DFT results

| formula | symmetry | case | functional | calculated band-gap energy [eV] |
|---|---|---|---|---|
| MnNaSb | P4/nmm | uniaxial strain ∥ [100]: -0.5% | LDA | 0.76 |
| Pd2SrZr | P4/mmm | biaxially strained by -1% in the (001) plane | HSE | 0.00 |
| AgCu2AsTe4 | I-42m | +0.8% biaxial strain in the (001) plane | GGA-PBEsol | 0.00 |
| Ti3Ir2PtAl3 | P-62m | - | HSE | 0.00 |
| NZr2 | R-3m | - | SOGGA | 0.00 |
| Cd4S5Te2Zn3 | R3m | biaxially strained by -1% in the (0001) plane | HISS | 0.73 |
| Al3NiTi2 | P3m1 | - | HSE | 0.00 |
| In2LaO6Sc | R-3 | uniaxial strain ∥ [11-20]: +1.6% | r²SCAN | 3.35 |